Within r2SCAN, Br$_\text{i}$ in molybdenum [Im$\bar{3}$m, #229] (preferred site, Br with 5 neighboring Mo, host Mo displaced from regular lattice positions) is found to have a shortest Br-Mo distance of 2.24 Å and a distance of Br from the nearest ideal Mo site (a vacated one) of 1.36 Å.